Task: estimate the DFT-r2SCAN result for the point defect P_O in sapphire (Al2O3) (ground-state configuration in each charge state) (remark: not checked against measurements).
Answer: transition level above valence band (+1/0) 2.74 eV, pressure coefficient of the transition level's height above the valence band (+1/0) 2 meV/GPa and pressure coefficient of the transition level's depth below the conduction band (+1/0) 48 meV/GPa